First-principles data

Within r2SCAN+D4+SOC, the (110) facet of BaSiF₆ (barium hexafluorosilicate) in Fm3̄m (12.1 Å thin film) is found to have an ionization energy of 7.86 eV.